With PET-MAD-S 1.6 (machine-learned potential), we obtain for Sr3Mg2Ag2Bi4 (P-3m1) a c44 of 21.77 GPa, a Hill-averaged Poisson ratio of 0.234, a v_L (polycrystal) of 3.217 km/s, a transverse sound velocity v_t of the polycrystalline aggregate of 1.897 km/s and a Debye temperature (elastic) of 198.6 K.